PBE run on ordered Ge₁.₅Si₁.₅N₄ (space group P6̄, no. 174), ε_biax = -3% in the (0001) plane, all other strains zero finished: conduction-band effective mass = 0.41 m_0
LDA run on half-Heusler HfPtGe (space group F4̄3m, no. 216) finished: conduction-band effective mass = 1.00 m_0
PBEsol run on ordered In₀.₁₂₅Al₀.₈₇₅N (space group Cm, no. 8), in the unit cell of GaAl₇N₈ finished: conduction-band effective mass = 0.33 m_0
LDA run on Ge₂PBr, 2D sheet, uniaxial strain of +2.4% parallel to the shortest primitive vector, no Poisson relaxation finished: conduction-band effective mass = 0.18 m_0